First-principles data

Crystal & Space group & expt. & Method & Result \\
\hline
YBiO4 & I41/amd & - & r2SCAN & lattice constant a 7.312 Å; lattice constant c 6.996 Å \\
MgW & No. 65 & - & PBE & lattice constant a 3.347 Å; lattice constant b 4.308 Å; lattice constant c 4.747 Å; density 10.10 g/cm³; mean distance to the nearest neighbour 2.728 Å; shortest distance between two atoms 2.728 Å \\
rock-salt PbSe & No. 225 & a = 6.15 Å (NaCl type) & PBEsol & lattice constant a 6.094 Å \\
ordered Mg$_{0.4}$Zn$_{0.6}$S$_{0.6}$Se$_{0.4}$ & No. 160 & - & PBEsol & lattice constant a 3.935 Å; lattice constant c 48.78 Å; density 3.800 g/cm³; mean distance to the nearest neighbour 2.379 Å; shortest distance between two atoms 2.315 Å \\